Compound & Case & Method & Remark & Maximum protrusion of film oxygen beyond the film's outermost cations [Å] \\
\hline
short-circuited RuO2(100)/Hf0.5Zr0.5O2(001)/RuO2(100) capacitor with a polar Pca2_1 film and O-terminated electrodes & 8 cation planes thick, ordered alloy, rutile RuO2 strained to fit the film, abrupt single-domain model, polarization counted from cubic fluorite, with 1/2 N added for each outermost cation at its top interface, polarized away from the top interface, at the interface that the polarization points away from & r2SCAN+rVV10 & not checked against measurements; the film reconstructed here & 1.43 \\
short-circuited W(110)/HfO2(001)/W(110) capacitor with a polar Pca2_1 film & 8 cation planes thick, bcc W strained to fit the film, abrupt single-domain model, polarization counted from cubic fluorite, with 1/2 O added and 1/2 H added for each outermost cation at its top interface, polarized toward the top interface, at the interface that the polarization points toward & r2SCAN+rVV10 & not checked against measurements & 1.40 \\
short-circuited W(110)/ZrO2(001)/W(110) capacitor with a polar Pca2_1 film & 8 cation planes thick, bcc W strained to fit the film, abrupt single-domain model, polarization counted from cubic fluorite, with 1/2 H added for each outermost cation at its top interface, polarized away from the top interface, at the interface that the polarization points away from & r2SCAN+rVV10 & not checked against measurements & 1.42 \\